DFT results

rev-vdW-DF2 gives the (11-20) ZrRuN2 surface (#166) (6.6 Å film) (remark: doubtful: it includes the strain energy of another functional's geometry) a surface energy of 3.01 J/m2.